Computed values

Ga2SeS, neutral vacant Se site in a sheet, 36-atom supercell / hybrid DFT (HSE06) (remark: doubtful: the k-mesh, or the interpolation on it, may be too coarse) / calculated largest energy gap near the Fermi level: 1.482 eV / calculated highest occupied to lowest unoccupied eigenvalue gap: 1.482 eV